Crystal & Case & Method & Remark & Result \\
\hline
aqueous-phase reaction of F⁻ with SiH(SiH$_3$)$_2$-SiH$_3$ (Si cluster model) that breaks the Si-Si bond & explicit solvation by 2 further H2O, 1 mol dm⁻³ etchant, by an associative mechanism & ωB97M-V/SMD//B3LYP-D4 & this method missed its lab check; the change with temperature is unreliable & Gibbs free energy of activation ΔG‡ at 80 °C for the greatest climb from the reactants or any previously reached minimum 103.1 kJ mol⁻¹; log₁₀(k$_{TST}$/s⁻¹) per bond (80 °C, [etchant] = 1 M) -2.4 \\
Si–C cleavage reaction Si(OSiH$_3$)(OH)$_2$–CH$_3$ + 2 HF in water (cluster model of low-k OSG) & associative reaction path, 1 M etchant as a preformed complex, 3 added explicit waters & ωB97M-V/SMD//B3LYP-D4 & this method missed its lab check; the change with temperature is unreliable & Gibbs free energy of activation ΔG‡ at 80 °C for the greatest climb from the reactants or any previously reached minimum 183.1 kJ mol⁻¹; log₁₀(k$_{TST}$/s⁻¹) per bond (80 °C, [preassociated etchant] = 1 M) -14.2 \\
reaction of the HF$_2$⁻ anion with In(OH)$_2$(H$_2$O)–NHIn(OH)$_2$(H$_2$O) (model compound for InN) that cleaves the In–N linkage in water & microsolvated by 3 extra waters, 1 mol/L etchant, metal binds the entering ligand first & ωB97M-V/SMD//B3LYP-D4 & this method missed its lab check; the change with temperature is unreliable; the metal has fewer neighbors than in many solids, so may react far more easily than its film; the metal may hold too few waters; ωB97M-V's barriers on metals are below measured ones; forms with a further bridge, which can be much lower, were left out & Gibbs free energy of activation ΔG‡ at 80 °C for the greatest climb from the reactants or any previously reached minimum 60.4 kJ mol⁻¹; log₁₀(k$_{TST}$/s⁻¹) per bond (80 °C, [etchant] = 1 M) 3.9 \\
the aqueous cleavage of the B-O bond of BF2-OSi(OH)3 (a cluster model of borosilicate glass) by OH⁻ with N(CH3)4⁺ & 3 further explicit waters, etchant at 1 mol/L, its parts already together, associative path & ωB97M-V/SMD//B3LYP-D4 & this method missed its lab check; the change with temperature is unreliable & Gibbs free energy of activation ΔG‡ at 80 °C for the greatest climb from the reactants or any previously reached minimum 103.4 kJ mol⁻¹; log₁₀(k$_{TST}$/s⁻¹) per bond (80 °C, [preassociated etchant] = 1 M) -2.4 \\